Computed values

compound, symmetry, case, theory, remark, surface energy σ [J m⁻²]
platinum copper oxide (PtCuO2), Pmna, "(110)-oriented surface, 6.6 Å film", PBE, doubtful: it includes the strain energy of another functional's geometry, 1.1
intermetallic AuIn2, Fm-3m, "(110)-oriented surface, 4.6 Å film", PBEsol, -, 0.7
intermetallic AgAl, R-3m, "(11-20)-oriented surface, 5.8 Å film", PBE, doubtful: it includes the strain energy of another functional's geometry, 0.8
Hg4S2SeTe, Cm, "(010)-oriented surface, 6.5 Å film", PBEsol, -, 0.2